* KLaTi2O6 (potassium lanthanum titanium oxide) (Imm2): GGA-PBEsol energy of formation -3.1 eV/atom